Calculated properties

thallium arsenic selenide in R3m, no. 160 by r2SCAN and r2SCAN+rVV10 -> highest polar longitudinal frequency 246 cm-1
ordered GaAs0.75P0.25 in P-43m, no. 215 by r²SCAN -> highest polar longitudinal frequency 355 cm-1